r2SCAN run on ordered LaAl0.5Ga0.5Se3 in R3 (remark: doubtful: it includes the strain energy of another functional's geometry) finished: energy of mixing ΔE_mix (reference states: LaGaSe3 and LaAlSe3, both in space group R3c) = -0.083 meV atom⁻¹